[hybrid DFT (HSE06)] CaPt2AuO6 (C2/m), carbon-for-oxygen substitution (3-fold site), 1 in every 18 substituted (remark: doubtful: it includes the strain energy of another functional's geometry): substitutional energy = 3.10 eV
[hybrid DFT (HSE06)] ε-Fe5Al8, tin-for-aluminum substitution (11-fold site), 1 in every 16 substituted (remark: doubtful: it includes the strain energy of another functional's geometry): substitutional energy = 1.06 eV
[hybrid DFT (HSE06)] Cd3HgZn2S6 (P3m1), N substituting for S (site 5 of 6), 1 in 18 (remark: doubtful: it includes the strain energy of another functional's geometry): substitutional energy = 4.57 eV
[PET-OMat-S (machine-learned potential)] PdAl2 (Fm-3m), lithium-for-aluminum substitution, 1 in every 32 substituted: substitutional energy = 0.53 eV
[vdW-DF-C09] Ba3SrPt (R-3m), lanthanum-for-strontium substitution, 1 in every 7 substituted (remark: doubtful: it includes the strain energy of another functional's geometry): substitutional energy = 0.83 eV
[DFT (r2SCAN)] AgCu7 (Fmmm), Li substituting for Ag, 1 in 4: substitutional energy = -0.51 eV
[DFT (r2SCAN)] Cu2CdSiSe4 (Pmn21), boron-for-silicon substitution, 1 in every 4 substituted: substitutional energy = 1.22 eV
[rVV10] rhombohedral Bi2Se3 (R-3m), sodium-for-bismuth substitution, 1 in every 14 substituted: substitutional energy = 0.22 eV
[r²SCAN+SOC] GeSi8C (Imm2), phosphorus-for-silicon substitution (site 5 of 8), 1 in every 40 substituted (remark: doubtful: it includes the strain energy of another functional's geometry): substitutional energy = -0.03 eV
[hybrid DFT (HSE06)] YAgIn5 (P4/mmm), cadmium-for-indium substitution (12-fold site), 1 in every 20 substituted: substitutional energy = -0.09 eV
[hybrid DFT (HSE06)] Pb5SSe2Te2 (Fmm2), bromine-for-tellurium substitution (site 1 of 2), 1 in every 6 substituted (remark: doubtful): substitutional energy = -0.11 eV
[DFT (r2SCAN)] Co2HfSi2 (I4/mmm), iridium-for-cobalt substitution, 1 in every 10 substituted: substitutional energy = -0.45 eV
[DFT (r2SCAN)] Pb3Sn2HgTe6 (Pm), P substituting for Te (next to 5 Pb and 1 Sn), 1 in 12 (remark: doubtful: the cells may differ in a second way, such as a distortion that only some of them made, so their differences needn't come from the stated change): substitutional energy = 1.25 eV
[hybrid DFT (HSE06)] WPd12 (Im-3), gold-for-palladium substitution, 1 in every 24 substituted: substitutional energy = -0.04 eV
[DFT (r2SCAN)] SrAl2P2 (P63/mmc), lead-for-aluminum substitution, 1 in every 12 substituted: substitutional energy = 1.61 eV
[DFT (r2SCAN)] Zr4NbAu3 (P4/mmm), W substituting for Nb, 1 in 4: substitutional energy = 0.08 eV